First-principles data

With PBEsol, we obtain for monoclinic ordered Sr0.5Ca1.5RuGa in Cm a DOS near EF (about ±0.4 eV) of 0.677 states/eV per atom.
With HSEsol, we obtain for Ag8In3Sb in R3m (remark: doubtful: the k-mesh, or the interpolation on it, may be too coarse) a DOS near EF (about ±0.4 eV) of 0.226 states/eV per atom.